DFT results

We ran r2SCAN on the (010) surface of BaCaSi [Pnma] (7.5 Å film) and found that its electron affinity is 2.51 eV.